Simulation summary

1. LiNO3(10-11) surface (R-3c), half a plane of LiO2 termination above NO, from the bulk band edges: HSE06 electron affinity 3.26 eV
2. Ca2Ti3O8(100) surface (C2/m), Ca termination above 4 O, from the bulk band edges: HSE06 electron affinity 0.08 eV
3. C20H26CoF8N4O10(110) surface (P-1), H (out of C2OH) termination above C (out of C2OH), 2 H (out of FH2), HN (out of H2N), CH (out of COH), C, OH (out of OFH), CN, half a plane of H and CF, from the bulk band edges: HSE06 electron affinity 0.70 eV
4. Cs2Al2As2O7 (Imm2), (010) surface, ending in Cs2O over AlO, from the bulk band edges: HSE06 electron affinity -0.38 eV
5. perovskite GdGaO3(001) surface, O termination above 2 O and Gd, from the bulk band edges: HSE06 electron affinity 1.22 eV
6. MgZn7O8(001) surface (Cm), Zn2O2 termination above Zn2O2 and MgZnO2, from the bulk band edges: r2SCAN electron affinity 4.70 eV
7. Na2UF6(11-20) surface (P-3), half a plane of F termination above half a plane of F and F, from the bulk band edges: r²SCAN+U electron affinity 4.26 eV
8. Bi6Cr2O15(100) surface (Ccc2), half a plane of O termination above O, from the bulk band edges: r2SCAN electron affinity 4.41 eV
9. orthorhombic perovskite NaNiF3(100) surface, 2 F termination above Na, from the bulk band edges: r²SCAN+U electron affinity 2.80 eV
10. BaMnP2O7(001) surface (P-1), BaO termination above PO2, from the bulk band edges: r²SCAN+U electron affinity 0.79 eV
11. olivine-type Mg2SnSe4(010) surface, half a plane of MgSe2 termination above MgSnSe2, from the bulk band edges: r²SCAN+rVV10 electron affinity 3.97 eV
12. LaF3(10-10) surface (P6_3/mmc), half a plane of F termination above LaF2, from the bulk band edges: HSE06 electron affinity 0.12 eV
13. Gd2IrO6(120) surface (P2_12_12_1), half a plane of O termination above half a plane of O, O, IrO, O, Gd2IrO7 and Gd, from the bulk band edges: r2SCAN electron affinity 5.16 eV
14. bixbyite In2O3 (Ia-3), (201) surface, ending in half a plane of O over O (out of InO2), In, InO (out of InO2), half a plane of O and O, from the bulk band edges: r2SCAN electron affinity 5.43 eV; vs lab value: In2O3 (Ia-3): electron affinity = 4.5 eV
15. Rb2CrO4(001) surface (Pnma), Rb termination above 2 O, from the bulk band edges: r2SCAN electron affinity 2.21 eV
16. WMoSe4(0001) surface (P-3m1), Se termination above Mo, Se, Se and W, from the bulk band edges: r²SCAN+rVV10 electron affinity 4.12 eV
17. tetragonal Rb2KScF6(112) surface, 2 F termination above F, from the bulk band edges: r2SCAN electron affinity 0.82 eV
18. Al2O3(010) surface (Pna2_1), O termination above half a plane of O and Al, from the bulk band edges: r2SCAN electron affinity 2.33 eV; vs lab value: Al2O3 (phase not stated): electron affinity = 1 eV
19. La3YO6(14-50) surface (R-3), O termination above LaO, from the bulk band edges: r2SCAN electron affinity 0.24 eV
20. CsTmCdTe3(011) surface (Cmcm), Cd termination above Te, from the bulk band edges: r²SCAN+rVV10 (remark: 4f levels left out) electron affinity 2.96 eV
21. Nd3MnAlS7(11-20) surface (P6_3), Nd termination above NdS2, from the bulk band edges: HSE06 (remark: 4f levels left out) electron affinity 1.69 eV
22. Cu2ZnSiSe2S2(111) surface (Fmm2), half a plane of Zn termination above Se, from the bulk band edges: r2SCAN electron affinity 3.50 eV
23. Th2O(PO4)2(201) surface (Cmce), O (out of ThO) termination above half a plane of O, OP, Th (out of ThO) and O, from the bulk band edges: HSE06 electron affinity 1.56 eV
24. Ga3Al2P3S3 (Pmm2), (010) surface, ending in GaP over GaP and GaP, from the bulk band edges: r2SCAN electron affinity 3.34 eV